With r²SCAN+rVV10, we obtain for Cu4I3Br (P-43m, no. 215) a magnetic moment of 0.00 μB/atom. With r2SCAN, we obtain for Be11CP6 (R3) a magnetic moment of 0.00 μB/atom. Calculations on PbMn(BO3)2 (R-3, no. 148) with r²SCAN+U yield a magnetic moment of 0.00 μB/atom. Calculations on FeRu3Ir4 (Cmmm) with PBE yield a magnetic moment of 0.00 μB/atom. With r²SCAN+rVV10, we obtain for Bi2HgO2Br2 (I4/mmm, no. 139) a magnetic moment of 0.00 μB/atom. With r2SCAN, we obtain for MgFe5As3 (P4/nmm) (remark: the magnetic order is undecided) a magnetic moment of 0.00 μB/atom. With PBE, we obtain for RbAuI2 (R-3m) a magnetic moment of 0.00 μB/atom. With r2SCAN, we obtain for Lu2Pt3Si5 (Ibam) a magnetic moment of 0.00 μB/atom. With r²SCAN+rVV10, we obtain for Fr2ScBr5 (P4/mmm) a magnetic moment of 0.00 μB/atom. Calculations on Mg2NiSn (P6_3/mmc, no. 194) with PBE yield a magnetic moment of 0.00 μB/atom. With r²SCAN+U+rVV10, we obtain for MoHCl2 (Cmcm, no. 63) a magnetic moment of 0.00 μB/atom. With r²SCAN+rVV10, we obtain for Tl3Be2Br11 (P321, no. 150) a magnetic moment of 0.00 μB/atom. Calculations on RbLiWO4 (F-43m, no. 216) with r²SCANh yield a magnetic moment of 0.00 μB/atom. Calculations on Rb2Zn3Te4 (Ibam, no. 72) with r²SCAN+rVV10 yield a magnetic moment of 0.00 μB/atom. Calculations on K2ZnMnF6 (Fm-3m, no. 225) with r2SCAN yield a magnetic moment of 0.00 μB/atom. Calculations on Pd2SeCl2 (Imm2, no. 44) with r²SCAN+rVV10 yield a magnetic moment of 0.00 μB/atom. Calculations on SrMg2Br6 (R-3, no. 148) with HSE06+D3 yield a magnetic moment of 0.00 μB/atom. Calculations on KCuFe2Se4 (P2) with r²SCAN+rVV10 yield a magnetic moment of 0.00 μB/atom. Calculations on EuPtBi (P6_3/mmc, no. 194) with r2SCAN yield a magnetic moment of 2.16 μB/atom. With HSE06, we obtain for Na3AgBi2O6 (C2, no. 5) a magnetic moment of 0.00 μB/atom. Calculations on Li3La3Sb4 (I-43d, no. 220) with r²SCAN+rVV10 yield a magnetic moment of 0.00 μB/atom. Calculations on FrIF (I4/mmm, no. 139) with r²SCAN+rVV10 yield a magnetic moment of 0.00 μB/atom. With r²SCAN+rVV10, we obtain for KYSiSe4 (C2/m, no. 12) a magnetic moment of 0.00 μB/atom. Calculations on CaRu2O6 (Imm2, no. 44) with r²SCAN+rVV10 yield a magnetic moment of 0.00 μB/atom.